At the DFT-HSE06 level, F on O's site next to Hf on Al's site in theta-Al2O3 (C2/m) (charge -1, spin 1/2, on the O site with 3 Al at a mean 1.83 Å and the Al site with 6 O at a mean 1.93 Å, about C1 symmetry, nucleus: Al with 6 O at 1.85 to 1.98 Å, 3.15 Å from the atom with the most spin) (remark: the isotropic part lacks core polarization) shows a principal ²⁷Al hyperfine value (smallest in size) of 28.6 MHz, a principal ²⁷Al hyperfine value (middle in size) of 28.8 MHz and a principal ²⁷Al hyperfine value (largest in size) of 32.0 MHz.